According to DFT-PBEsol, titanium at the coincidence-lattice interface of iridium (111) with the oxygen-terminated (0001) face of α-quartz SiO$_2$ (one solute atom per 0.83 nm², matched at 13:4 surface cells, rotated by 13.9°, SiO2 strained by -0.4% and -0.4%) (remark: not checked against measurements; an idealized interface, with no sites tried inside the SiO2; the partner has distorted) has an impurity segregation energy from substitutional solution in bulk iridium, energetically most favourable site (negative if bound) of -2.51 eV.

According to r²SCAN+rVV10//rev-vdW-DF2, CH2CHOH adsorbed on Co(0001) (remark: the same calculation in rev-vdW-DF2 missed its lab check on binding energies) has a G$_{ads}$ (harmonic), 10 Pa, 200 °C of 0.04 eV, a G$_{ads}$ (harmonic), 10 Pa, 300 °C of 0.31 eV and a G$_{ads}$ (harmonic), 10 Pa, 400 °C of 0.58 eV.

According to HSE06 on r²SCAN+rVV10 geometries, wurtzite-type Al$_{0.67}$Sc$_{0.33}$N doped with magnesium on 4.17% of the cation sites and oxygen on 4.17% of the anion sites (stress-free, one quasi-random Al30Sc16Mg2N46O2 cell, uniform polarization reversal through the layered hexagonal structure) has a calculated VBM–CBM gap (at the transition state) of 3.0 eV.

At the DFT-HSE06 level, a pair made of a Zn substitutional and the Cu interstitial (Zn$_{\mathrm{Si}}$–Cu$_{\mathrm{i}}$) in elemental silicon (charge 0, spin 1/2, about Cs symmetry, nucleus: Si with 3 Si at 2.34 to 2.36 Å, 1 Cu at 2.53 Å and 1 Zn at 2.55 Å, with the most spin, mean of 2 alike) (remark: the isotropic part lacks core polarization) shows a smallest-magnitude principal value of the ²⁹Si hyperfine tensor of -47.0 MHz, a median-magnitude eigenvalue of A(²⁹Si) of -48.1 MHz and a largest-magnitude principal value of the ²⁹Si hyperfine tensor of -116 MHz.

At the r²SCAN with HSE06 band edges level, the Pd interstitial (Pd$_{\mathrm{i}}$) in hexagonal lanthanum sesquioxide (space group P-3m1) (with the pure elements as reservoirs) (remark: a lower state may be missing; not checked against measurements) shows a formation energy for E$_F$ in the middle of the band gap of 3.51 eV and a defect charge state q (E$_F$ at midgap) of 1 e.

According to ωB97M-V//ωB97X-D3(BJ), the gas-phase dissociation As(SiH3)2 → As(SiH3) + SiH3 (remark: not checked against measurements) has a bond cleavage energy at 0 K of 2.69 eV.

According to DFT-r2SCAN, tetragonal (P42/nmc) ZrO2 with In on 3.12% of the cation sites and Nb on 3.12% of the cation sites (stress-free, one quasi-random Zr30InNbO64 cell) (remark: not checked against measurements) has a calculated VBM–CBM gap (counting any defect levels) of 3.9 eV.

According to DFT-r2SCAN, V_O–H complex near the a-HfO$_2$/a-Al$_2$O$_3$ interface (0.1 Å into the amorphous Al2O3 from interface 1) (remark: one site in one model; shallow levels aren't counted; the passivant doesn't stay bonded at the defect; its depth differs with its charge) has a most stable defect charge state with the Fermi energy at the amorphous HfO$_2$ valence-band edge of 3 e and a stable charge state with the Fermi level at the conduction band minimum of a-HfO$_2$ of 1 e.

According to LAK on r²SCAN geometries, an O atom (bonded to 2 In, 1 Ga and 1 Zn; 3.97 Å from the defect) at an O vacancy holding two H (charge 0; as two H on metals; the missing O was bonded to 1 In and 3 Zn; nearest metals Zn at 1.9 Å, Zn at 1.9 Å, In at 2.1 Å, Zn at 2.2 Å and In at 3.6 Å) in amorphous indium gallium zinc oxide with an atomic ratio of In:Ga:Zn = 5:1:6 (remark: such values missed their lab check; a learned potential made the glass) has a ¹⁷O quadrupolar coupling constant C_Q of 3.29 MHz.

At the DFT-r2SCAN level, a pair made of substitutional Ti on the Hf site and the F interstitial (Ti$_{\mathrm{Hf}}$–F$_{\mathrm{i}}$) in monoclinic hafnium(IV) oxide (in its lowest form at each charge) (remark: the pair may not be bound; the supercell may bias an open shell's anisotropy; not checked against measurements) shows a change in formation energy per unit tensile biaxial strain in the (001) plane for charge state -3 with the Fermi level at the valence band maximum of -69 meV/% and a slope of defect formation energy vs. tensile strain, uniaxial stress along [100], charge -3, Fermi level at the valence band edge of -116 meV/%.

According to r²SCAN on HSE06 geometries, the F interstitial (F$_{\mathrm{i}}$) in low quartz (silicon(IV) oxide) (charge 0, spin 1/2, about C1 symmetry, nucleus: O with 2 Si at 1.61 to 1.62 Å, 2.21 Å from the atom with the most spin) has a quadrupolar coupling constant χ of oxygen-17 of -4.77 MHz and a Voronoi spin population of the atom of 0.159 electrons.

According to RPBE//r²SCAN+rVV10, the etch step *GeF2 + HCl(g) → *GeF2-Cl + H (on 1 O) (HCl splitting its H-Cl bond) on fluorinated rutile GeO2(110), with 5.6 terminal F and 5.6 bridging F per nm² (at a site with one Ge that starts bonded to O at 1.84, O at 1.84, O at 1.86, O at 1.86, F at 1.92 and F at 1.92 Å, 1.07 nm² cell) (remark: not checked against measurements; sensitive to the slab's thickness) has a ΔE$_{ads}$ prior to reaction (< 0 when bound) of 0.02 eV.

At the ωB97M-V/SMD//B3LYP-D4 level, the first transition state in the aqueous cleavage of the B-O bond of B(OH)2-OB(OH)2 (a cluster model of B2O3) by H3PO4 (3 further explicit waters, etchant at 1 mol/L, associative path; at this point: B-O forms) shows a B-O Wiberg bond order (bond to the leaving group) of 0.82, a central B atomic charge (IAO) of 0.90 e, an IAO charge on the leaving O of -0.74 e and a WBI(B–O, forming) of 0.36.

According to ωB97M-V//ωB97X-D3(BJ), gaseous SnH2 (name: tin dihydride) has a change in cation energy upon optimization from the neutral structure to loosely bound fragments of -1.09 eV and an energy of the relaxed anion relative to the anion at the neutral geometry of -0.01 eV.

At the HSE06 ΔSCF on r²SCAN geometries level, a pair made of substitutional Al on the Sn site and substitutional Sb on the Sn site (Al$_{\mathrm{Sn}}$–Sb$_{\mathrm{Sn}}$) in cassiterite (tin(IV) oxide) (charge 0, atom: Al with 6 O at 1.93 to 2.02 Å, part of the defect) (remark: such values missed their lab check, which had only other elements) shows an Al 2p BE shift referenced to the aluminum-on-tin defect with charge -1 of 0.57 eV.

At the B2GP-PLYP-D3(BJ)//ωB97X-D3(BJ) level, the gas-phase dissociation NEtMe → NEt + CH3 (parent molecule: ethylmethylaminyl radical) (remark: not checked against measurements) shows a bond cleavage energy at 0 K of 3.04 eV.

At the r²SCAN + T-matrix and Boltzmann transport level, substitutional Sn on the Si site (Sn$_{\mathrm{Si}}$) in β-trisilicon tetranitride (space group P6$_3$/m) (charge -2, Sn relaxed off the site, like an interstitial beside a vacancy, no free-carrier scattering, 1e20 defects/cm³) (remark: this method missed its lab check on dopants that give free carriers; the defect's scattering is probably a little low; this method makes the pure crystal's conductivity far too high) shows an in-plane (⊥ c) lattice thermal conductivity at 300 K of 51.1 W/m·K and a lattice contribution to the thermal conductivity in the c direction at 300 K of 87.5 W/m·K.

At the DFT-PBEsol level, rock-salt MgO ((001) film at +2% biaxial strain, space group I4/mmm, pseudocubic axes a ≤ b) (remark: not checked against measurements) shows a unit cell parameter a of 4.295 Å, a lattice constant b of 4.295 Å, a c-axis lattice constant of 4.162 Å and a unit-cell volume per formula unit (V/Z) of 19.19 Å^3.

At the r²SCAN+rVV10 level, the reaction Si-O + H2 → Si-H + H-O of one molecule with one Si-O bond in a-SiOCN (11 at.% H, Si$_{40}$O$_{40}$N$_{18}$C$_{10}$H$_{14}$ supercell) (at one 1.63 Å bond picked as typical, with the attacked Si bonded to 3 O and 1 C, and the leaving O to 2 Si at an angle of 160° to the bond) (remark: not checked against measurements; the glass is a bond-switching model) shows an energy of the pre-reaction complex relative to the gas-phase molecule and the bare glass of 0.21 eV.

According to RPBE + transition-state theory with a kT/h prefactor, an O vacancy near the interface of amorphous SiO2 on amorphous InGaZnO4 (model 2) (1.8 Å into the amorphous SiO2 from interface 1, total charge 0, reaction: Si-Si + HCl → Si-Cl + H-Si) (remark: one path at one site in one model; may include a change elsewhere in the stack; not checked against measurements) has a lg(k$_f$/s⁻¹), ZPE-corrected, at 125 °C of 8.1, a lg(k$_f$/s⁻¹), ZPE-corrected, at 400 °C of 10.3, a log10 k_−1 (k_−1 in s⁻¹, reverse step, ZPE-corrected) at 125 °C of -22.8 and a log10 k_−1 (k_−1 in s⁻¹, reverse step, ZPE-corrected) at 400 °C of -8.0.

At the r²SCAN + transition-state theory level, O-vacancy defect in amorphous InGaZnO$_4$ (mean over samples) (remark: a learned potential made the glass; not checked against measurements) shows a common logarithm of the defect's effective diffusion coefficient in cm² s⁻¹, 100 °C, E$_F$ = E$_C$, trapping at charge 0 included of -19.1, a common logarithm of the defect's effective diffusion coefficient in cm² s⁻¹, 200 °C, E$_F$ = E$_C$, trapping at charge 0 included of -15.4, a common logarithm of the defect's effective diffusion coefficient in cm² s⁻¹, 300 °C, E$_F$ = E$_C$, trapping at charge 0 included of -12.9 and a common logarithm of the defect's effective diffusion coefficient in cm² s⁻¹, 400 °C, E$_F$ = E$_C$, trapping at charge 0 included of -11.3.

At the harmonic transition-state theory on rev-vdW-DF2 level, NO* → N* + O* on Al-terminated Al$_3$Ti(110) (remark: this method missed its lab check on barriers) shows a log₁₀ of the forward rate constant k$_f$ (s⁻¹) at 200 °C of 12.6, a log₁₀ of the forward rate constant k$_f$ (s⁻¹) at 300 °C of 12.7, a log₁₀ of the forward rate constant k$_f$ (s⁻¹) at 400 °C of 12.8 and a log10 k$_b$ (s⁻¹ per site, unit coverages) at 300 °C of -17.8.

At the DFT-PBEsol level, BaAu$_2$In$_2$ (space group Pnma) (r2SCAN structure, axes b < a < c) shows a ρλ along the a axis at constant λ of 23.7 ×10⁻¹⁶ Ω m², a ρ₀λ product along b (constant mean free path approximation) of 13.7 ×10⁻¹⁶ Ω m², a product of bulk resistivity and electron mean free path for current along c, with constant mean free path of 27.7 ×10⁻¹⁶ Ω m² and a resistivity × mean free path (constant MFP, based on direction-averaged conductivity) of 19.8 ×10⁻¹⁶ Ω m².

At the scalar-relativistic Hartree-Fock level, an isolated neutral He–Zn atom pair (lowest electronic state found, classical scattering by the repulsive part of the potential, by centre-of-mass energy) (remark: not checked against measurements) shows a momentum-transfer cross section at 100 eV of 1.26 Å², a momentum-transfer cross section at 300 eV of 0.582 Å², a momentum-transfer cross section at 1000 eV of 0.229 Å² and a momentum-transfer cross section at 3000 eV of 0.0830 Å².

At the r²SCAN+rVV10 level, a free-standing (001) slab of monoclinic (P21/c) ZrO$_2$ with 6 cation layers (with 3 H2O taken up on each face per 27 Å² cell) (remark: not checked against measurements) shows an in-plane surface stress τ in the direction of the 5.13 Å cell vector (positive in tension) of -0.99 N/m, a diagonal component of the surface stress tensor perpendicular to the 5.13 Å lattice vector (tension taken as positive) of -2.05 N/m and an absolute value of the shear surface stress τ$_{xy}$ with x parallel to the 5.13 Å lattice vector of 0.72 N/m.

According to r²SCAN+rVV10, the reaction Si-C + HF → Si-F + H-C of one molecule with one Si-C bond in H-free amorphous silicon oxycarbide with 9 at.% C (Si$_{42}$C$_{10}$O$_{64}$ model) (at one 1.89 Å bond picked as typical, with the attacked Si bonded to 3 O and 1 C, and the leaving C to 4 Si at angles of 107°, 114° and 117° to the bond) (remark: this method missed its lab check on reaction energies; the glass is a bond-switching model) has a free energy change of the reaction at 25 °C with every gaseous species at 1 bar of 0.82 eV, a free energy change of the reaction at 400 °C with every gaseous species at 1 bar of 1.43 eV and a free energy change of the reaction at 900 °C with every gaseous species at 1 bar of 2.22 eV.

At the CCSD(T)//ωB97X-D3(BJ) level, the gas-phase dissociative ionization e⁻ + iBu → iPr⁺ + CH2 + 2 e⁻ (parent molecule: isobutyl radical) (remark: not checked against measurements) shows a thermochemical threshold at 0 K of 11.50 eV.

According to r²SCAN on r²SCAN+rVV10 geometries, one HF molecule in P-doped silica glass (PSG, atomic P/Si = 1/8, Si$_{32}$P$_4$O$_{74}$ supercell) (at one cell's bottleneck, in a ring of 7 Si, 2 P and 9 O atoms, centred 2.3 Å from the nearest atom of the undisturbed glass, closest contact H to O 1.70 Å) (remark: not checked against measurements; the glass is a bond-switching model) has a gas permeation barrier, taken as the maximum insertion energy along the easiest path through the glass with respect to the free gas of 0.03 eV and a migration energy E$_m$ (deepest site to the peak of the lowest-barrier path across the glass) of 0.62 eV.

According to HSE06 on r²SCAN geometries, the O atom (of those within 4 Å) whose 1s level changes most at interstitial H (charge -1) in amorphous indium gallium zinc oxide with an atomic ratio of In:Ga:Zn = 2:1:2 (remark: such values missed their lab check; a learned potential made the glass; some sites aren't minima in HSE06; some sites include a lasting rearrangement of the glass; most sites probably have a lower form) has a mean absolute ¹⁷O NQCC (C_Q) of 16 oxygen sites of 3.67 MHz, a 16-site minimum of the magnitude of C_Q = eQV_zz/h for O-17 of 2.00 MHz, a maximum absolute nuclear quadrupole coupling constant C_Q of oxygen-17 among 16 sites of 5.81 MHz, a ¹⁷O C_Q magnitude std. dev. (1σ, 16 sites) of 1.08 MHz, a size of the quadrupole coupling C_Q of ¹⁷O (mean over the 3 sites where it's bonded to 3 In) of 5.26 MHz and a size of the quadrupole coupling C_Q of ¹⁷O (mean over the 3 sites where it's bonded to 1 In, 1 Ga and 1 Zn) of 4.12 MHz.

At the DFT-r2SCAN level, a Si antisite on the Mo site (Si$_{\mathrm{Mo}}$) in trimolybdenum silicide (space group Pm-3n) shows an Ω$_{rel}$ (supercell size: 216 sites) of -1.4 Å^3, a shortest defect–Mo distance of 2.36 Å, an off-centre displacement of the Si defect atom from its site of 0.10 Å and a QTAIM charge of the Si defect atom of 0.06 e.

At the HSE06 on r²SCAN+rVV10 geometries level, zinc blende Al0.83Sc0.17N with In on 8.33% of the cation sites (stress-free, one quasi-random Al36Sc8In4N48 cell) (remark: not checked against measurements) shows a valence band edge relative to the wurtzite VBM, with levels aligned at the anions of -0.13 eV and a CBO with respect to the wurtzite phase (anion-aligned, positive if higher than in wurtzite) of -0.44 eV.

At the ωB97M-V/SMD//B3LYP-D4 level, Si-N bond breaking in silicon nitride (modeled by the cluster Si(NHSiH$_3$)$_2$F-NHSiH$_3$) by H2O with assistance from F⁻ in aqueous solution (3 further explicit waters, etchant at 1 mol/L, associative path) (remark: this method missed its lab check; the change with temperature is unreliable; ωB97M-V's Si-N barriers are far below those from measured etch rates) shows an activation free energy at 80 °C (largest rise from the reactants or any earlier minimum) of 72.7 kJ/mol and a log10 of the pseudo-first-order Eyring rate constant per bond in s⁻¹ at 80 °C and 1 mol/L etchant of 2.1.